First-principles data

C₁₄H₁₈N₆ (P1̄, No. 2) by r2SCAN + SOC => magnitude of the valence-band spin splitting 0.00 meV, k-linear spin-splitting coefficient of the valence band 0.00 eV Å, conduction band spin-splitting energy 0.00 meV, k-linear conduction-band spin-splitting coefficient 0.00 eV Å
Na2CuMgCl5 (Cmc21) by r2SCAN + SOC => magnitude of the valence-band spin splitting 69 meV, k-linear spin-splitting coefficient of the valence band 0.41 eV Å, conduction band spin-splitting energy 0.00 meV
lead hexafluorosilicate (R3̄m, No. 166) by r2SCAN + SOC => magnitude of the valence-band spin splitting 0.00 meV, k-linear spin-splitting coefficient of the valence band 0.00 eV Å, conduction band spin-splitting energy 0.00 meV, k-linear conduction-band spin-splitting coefficient 0.00 eV Å
Sr₂Bi₂O₅ (P2₁/m, No. 11) by r2SCAN + SOC => magnitude of the valence-band spin splitting 0.00 meV, k-linear spin-splitting coefficient of the valence band 0.00 eV Å, conduction band spin-splitting energy 0.00 meV, k-linear conduction-band spin-splitting coefficient 0.00 eV Å
Fr₅HBr₄ (I4/mmm, No. 139) by r2SCAN + SOC => magnitude of the valence-band spin splitting 0.00 meV, k-linear spin-splitting coefficient of the valence band 0.00 eV Å, conduction band spin-splitting energy 0.00 meV, k-linear conduction-band spin-splitting coefficient 0.00 eV Å
NaLiBeF₄ (Pnma, No. 62) by r2SCAN + SOC => magnitude of the valence-band spin splitting 0.00 meV, k-linear spin-splitting coefficient of the valence band 0.00 eV Å, conduction band spin-splitting energy 0.00 meV, k-linear conduction-band spin-splitting coefficient 0.00 eV Å
lanthanum borate (R3m, No. 160) by r2SCAN + SOC => magnitude of the valence-band spin splitting 0.00 meV, conduction band spin-splitting energy 0.00 meV
C2HAgN4O2 (P21/c) by r2SCAN + SOC => magnitude of the valence-band spin splitting 0.00 meV, k-linear spin-splitting coefficient of the valence band 0.00 eV Å, conduction band spin-splitting energy 0.00 meV, k-linear conduction-band spin-splitting coefficient 0.00 eV Å
aluminium sulfide (R3̄c, No. 167) by r2SCAN + SOC => magnitude of the valence-band spin splitting 0.00 meV, k-linear spin-splitting coefficient of the valence band 0.00 eV Å, conduction band spin-splitting energy 0.00 meV, k-linear conduction-band spin-splitting coefficient 0.00 eV Å
RbHgRhF₆ (P312, No. 149) by r2SCAN + SOC => magnitude of the valence-band spin splitting 77 meV, conduction band spin-splitting energy 0.00 meV
Na₂NbO₃F (P4/nmm, No. 129) by r2SCAN + SOC => magnitude of the valence-band spin splitting 0.00 meV, k-linear spin-splitting coefficient of the valence band 0.00 eV Å, conduction band spin-splitting energy 0.00 meV, k-linear conduction-band spin-splitting coefficient 0.00 eV Å
RbAcSnS4 (P21/m) by r2SCAN + SOC => magnitude of the valence-band spin splitting 0.00 meV, k-linear spin-splitting coefficient of the valence band 0.00 eV Å, conduction band spin-splitting energy 0.00 meV, k-linear conduction-band spin-splitting coefficient 0.00 eV Å
Y₃Ag₃HfSe₈ (R3̄m, No. 166) by r2SCAN + SOC => magnitude of the valence-band spin splitting 0.00 meV, k-linear spin-splitting coefficient of the valence band 0.00 eV Å, conduction band spin-splitting energy 0.00 meV, k-linear conduction-band spin-splitting coefficient 0.00 eV Å
KTl₂AsBr₆ (R3̄, No. 148) by r2SCAN + SOC => magnitude of the valence-band spin splitting 0.00 meV, k-linear spin-splitting coefficient of the valence band 0.00 eV Å, conduction band spin-splitting energy 0.00 meV, k-linear conduction-band spin-splitting coefficient 0.00 eV Å
Rb₃K₃ZnF₈ (R3̄m, No. 166) by r2SCAN + SOC => magnitude of the valence-band spin splitting 0.00 meV, k-linear spin-splitting coefficient of the valence band 0.00 eV Å, conduction band spin-splitting energy 0.00 meV, k-linear conduction-band spin-splitting coefficient 0.00 eV Å
Ba₂Ga₃Te₆O₁₆F₅ (P4/mbm, No. 127) by r2SCAN + SOC => magnitude of the valence-band spin splitting 0.00 meV, k-linear spin-splitting coefficient of the valence band 0.00 eV Å, conduction band spin-splitting energy 0.00 meV, k-linear conduction-band spin-splitting coefficient 0.00 eV Å
LaInSe2 (R-3m) by r2SCAN + SOC => magnitude of the valence-band spin splitting 0.00 meV, k-linear spin-splitting coefficient of the valence band 0.00 eV Å, conduction band spin-splitting energy 0.00 meV, k-linear conduction-band spin-splitting coefficient 0.00 eV Å
SrCa₃Ti₄O₁₂ (Pm, No. 6) by r2SCAN + SOC => magnitude of the valence-band spin splitting 0.00 meV, conduction band spin-splitting energy 0.00 meV, k-linear conduction-band spin-splitting coefficient 0.09 eV Å
pyrite-type ruthenium diselenide by r2SCAN + SOC => magnitude of the valence-band spin splitting 0.00 meV, k-linear spin-splitting coefficient of the valence band 0.00 eV Å, conduction band spin-splitting energy 0.00 meV, k-linear conduction-band spin-splitting coefficient 0.00 eV Å
Sr2LuPaO6 (P21/c) by r2SCAN + SOC => magnitude of the valence-band spin splitting 0.00 meV, k-linear spin-splitting coefficient of the valence band 0.00 eV Å, conduction band spin-splitting energy 0.00 meV, k-linear conduction-band spin-splitting coefficient 0.00 eV Å
LiBaLuO₃ (Cmcm, No. 63) by r2SCAN + SOC => magnitude of the valence-band spin splitting 0.00 meV, k-linear spin-splitting coefficient of the valence band 0.00 eV Å, conduction band spin-splitting energy 0.00 meV, k-linear conduction-band spin-splitting coefficient 0.00 eV Å
Sn(OH)Br (C2/m) by r2SCAN + SOC => magnitude of the valence-band spin splitting 0.00 meV, k-linear spin-splitting coefficient of the valence band 0.00 eV Å, conduction band spin-splitting energy 0.00 meV, k-linear conduction-band spin-splitting coefficient 0.00 eV Å
Tl₂CaSnCl₆ (R3, No. 146) by r2SCAN + SOC => magnitude of the valence-band spin splitting 0.00 meV, conduction band spin-splitting energy 25 meV, k-linear conduction-band spin-splitting coefficient 0.19 eV Å
C₁₂H₁₉N₃O₃ (P2₁, No. 4) by r2SCAN + SOC => magnitude of the valence-band spin splitting 0.00 meV, conduction band spin-splitting energy 0.00 meV